DFT results

AgAl3Ti2 in No. 156 | r2SCAN meta-GGA | cell parameter a 2.923 Å | lattice parameter c 13.52 Å
GaInSe3 in No. 12 | r²SCAN+D3(BJ) | cell parameter a 13.23 Å | length of lattice vector b 3.845 Å | lattice parameter c 10.47 Å